DFT results

crystal, system, theory, remark, result
N grain-boundary diffusion in the (10-12)[1-210] symmetric tilt GB of HCP Ru, -, r2SCAN meta-GGA, this method missed its lab check, nitrogen interstitial migration energy in the [1-210] direction 0.76 eV; nitrogen interstitial migration energy in the [10-1-1] direction 1.96 eV
N diffusion along the coincidence interface of Rh(111) with N-terminated wurtzite AlN(000-1), "4:3 coincidence cell, rotation angle 30°, AlN strained by -0.1% and -0.1%", DFT (PBEsol), the same calculation in r2SCAN missed its lab check; an idealized interface, nitrogen interstitial migration energy in the [-101] direction 1.15 eV; nitrogen interstitial migration energy in the [1-21] direction 1.15 eV